Computed values

- Ti₄AlC₂As in P6̄m2, uniaxially strained by +3% along [11̄00]: MACE-MPA-0 (machine-learned potential) energy relative to the unstrained cell 7.836 meV/atom, uniaxial stress, positive in tension 6.165 GPa
- HgTiO₂Cl₂ in Pmm2: PBE+D3(BJ) (remark: without LO-TO splitting) top optical phonon 468 cm⁻¹
- Pb2ZrTiO6 in Amm2: mBJ computed smallest direct gap 2.924 eV
- NaInPCl in P2/m, at 3 GPa: r²SCAN+D3(BJ) (remark: doubtful) density of states within about 0.4 eV of the Fermi level 0.176 states/eV per atom
- MgZnO2 in R3m, -0.8% biaxial strain in the (0001) plane: PBE static permittivity 7.7
- BaSrTi₂O₆ in P4/mmm, in the BaSrHf₂O₆ lattice: PBE (remark: doubtful) hole mass (harmonic mean over directions) 1.264 m_e
- TaNbCN in P3m1: PET-OMat-S (machine-learned potential) bulk modulus 302 GPa
- WPtS₄ in P6̄m2: GFN1-xTB (tight binding) volume 16.7 Å³ per atom
- W4Se5Te3 in Cm: MACE-MPA-0+D3(BJ) (machine-learned potential) energy of formation -0.40 eV per atom
- ordered AlP₀.₂₅As₀.₇₅ in Cm, ε_biax = -1.5% in the (001) plane: PBE0@PBE computed smallest direct gap 3.170 eV
- Cd₂Mg₆S₅Se₃ in P3m1: PBEsol computed smallest direct gap 1.336 eV
- wurtzite ZnS in P6₃mc, shear strain of +2.4% between the [112̄0] and [11̄00] directions: PBE energy relative to the unstrained cell 1.104 meV/atom, shear stress 0.762 GPa
- SrCa₂F₆ in P3̄m1: PBE+D3(BJ) computed band gap 7.16 eV
- RbMg₂AsSe in I4̄m2: BLYP computed smallest direct gap 0.675 eV
- AgBiCl₄, two-dimensional structure, uniaxial strain of +1% parallel to the shortest primitive vector: PBE (remark: doubtful) mean electron mass 0.65 electron masses
- 4H-SiC, initial structure: P63mc, variant 1: PBE energy of formation -0.24 eV per atom [lab value: formation enthalpy = -66.6 kJ/mol (4H)]